{"formula": "Y3Zn2Si4", "sg": "C2/m", "case": "neutral Y-on-Zn antisite, 27-atom cell", "xc": "r2SCAN", "density of states within about 0.4 eV of the Fermi level [states/eV per atom]": 0.330}